Computed values

According to HSE12s, CoRuNi4Cu6 (Cm) (remark: doubtful: it includes the strain energy of another functional's geometry) has a mixing energy relative to RuNi2Cu3 and CoNi2Cu3 in the Pm structure of -162.1 meV atom⁻¹.